DFT results

When V$_{3}$Rh (No. 223) is calculated with DFT (r2SCAN), the size of the change of volume for each N atom added is 6.2 Å³.